rev-vdW-DF2 gives a sheet of TlCuSe in P4/nmm, #129 (thickness 1 layer) a conduction band minimum below the vacuum level of 2.9 eV. HSE12 gives the CuAl2AsSe2(100) surface in I-4m2, #119 (9.9 Å thick film) a conduction band minimum below the vacuum level of 4.7 eV.